DFT results

Task: estimate the r²SCAN result for cubic Co3 Mn1(100) surface [No. 225].
Answer: surface energy 2.5 J/m2

Q: What does r²SCAN+rVV10 give for hexagonal Hf1 K2 O6 Re1(11-20) surface [No. 187]?
A: The surface energy is 0.9 J/m2.